Simulation summary

[r²SCAN+rVV10] polar Pca2₁ ZrO₂ with cation-site Al and anion-site F fractions of 3.12% and 1.56% respectively, stress-free, one quasi-random Zr31AlO63F cell, uniform polarization reversal through the tetragonal structure (remark: not checked against measurements): switching barrier = 37.8 meV per formula unit, energy of the reversed state relative to the start, with the dopants left in place = 10.2 meV per formula unit, spontaneous polarization (half the charge switched along c) = 49.2 μC/cm²
[a mean-field microkinetic model on r²SCAN+rVV10//rev-vdW-DF2 (worse than guessing on published processes)] Rh(cod)Cp/purge/O₂/purge cycle for thermal ALD of Rh on Rh(111), doses: 10 Pa for 2 s then 100 Pa for 10 s, with 5 s purges, cod: 1,5-cyclooctadiene (remark: this model missed its lab check; the model has no sink for the precursor's carbon, so any that stays limits growth; the slab's lower magnetic state isn't used): lowest temperature of the ALD window (scanned from 50 to 400 °C) = 225 °C
[DFT (r2SCAN)] amorphous In-Ga-Zn-O (In:Ga:Zn = 2:2:1), Ga atom (neighbours O at 1.88, 1.91, 1.97 and 2.00 Å; H at 1.75 Å; nearest metal Zn at 2.71 Å; 1.75 Å from the defect) at interstitial H (charge -1; as H on metal; nearest metals Ga at 1.8 Å, Zn at 1.9 Å, In at 2.0 Å, Ga at 3.3 Å and Zn at 3.7 Å) (remark: such values missed their lab check; a learned potential made the glass; usually not the lowest form at this charge): quadrupole coupling C_Q of ⁷¹Ga = 15.7 MHz, field-gradient asymmetry η = 0.62
[HSE06 on r²SCAN geometries] amorphous In-Ga oxide (In:Ga = 1:5), In atom (bonded to 5 O; 3.08 Å from the defect) at an O vacancy (charge 0; the missing O was bonded to 3 Ga; nearest metals Ga at 1.5 Å, Ga at 1.6 Å, Ga at 2.3 Å, In at 3.1 Å and Ga at 3.4 Å) (remark: such values missed their lab check, which had only other elements; a learned potential made the glass): quadrupole coupling C_Q of ¹¹⁵In = -201 MHz
[r²SCAN+rVV10] polar Pca2₁ phase of ZrO₂ with 3.12 cat.% Mg and compensating vacancies on 1.56% of O sites, (001) film at +2% biaxial strain, one quasi-random Zr31MgO63 cell, uniform polarization reversal with oxygen crossing the cation planes, through Pbcm (remark: not checked against measurements): switching barrier = 134.4 meV per formula unit, energy of the reversed state relative to the start, with the dopants left in place = 0.0 meV per formula unit, spontaneous polarization (half the charge switched along c) = 69.0 μC/cm²
[r²SCAN-D4/SMD//B3LYP-D4] Si–O bond-breaking reaction of the SiO₂ model cluster Si(OH)₃-OSiH₃ with HF and AcOH in water, 3 further explicit waters, etchant at 1 mol/L, its parts already together, associative path (remark: this method missed its lab check; in ωB97M-V/SMD it lies below a neighboring minimum, so is no barrier from that side): Gibbs energy of the second transition state relative to the separated reactants (H transfer, 25 °C) = 19.8 kJ/mol, Gibbs energy of the fourth transition state relative to the separated reactants (Si-O breaks, 25 °C) = 39.1 kJ/mol
[DFT (r2SCAN)] low-density amorphous InGaZnO₄ (4.75 g/cm³), metal atom (of those within 4 Å) whose 1s level changes most at interstitial H (charge +1) (remark: such values missed their lab check; a learned potential made the glass; some sites include a lasting rearrangement of the glass): size of the quadrupole coupling C_Q of ⁷¹Ga (mean over 10 sites where that is Ga) = 20.3 MHz, size of the quadrupole coupling C_Q of ⁷¹Ga (lowest of 10 sites where that is Ga) = 13.2 MHz, size of the quadrupole coupling C_Q of ⁷¹Ga (highest of 10 sites where that is Ga) = 27.1 MHz, scatter (1σ) of the size of the quadrupole coupling C_Q of ⁷¹Ga (over 10 sites where that is Ga) = 4.4 MHz
[DFT-PBEsol] YPd in Cmcm, r2SCAN structure, axes a < c < b: product ρλ of resistivity and mean free path (constant mean free path, along a) = 12.4 ×10⁻¹⁶ Ω m², product ρλ of resistivity and mean free path (constant mean free path, along b) = 22.3 ×10⁻¹⁶ Ω m², product ρλ of resistivity and mean free path (constant mean free path, along c) = 8.71 ×10⁻¹⁶ Ω m², product ρλ of resistivity and mean free path (constant mean free path, from the conductivity's mean over directions) = 12.5 ×10⁻¹⁶ Ω m²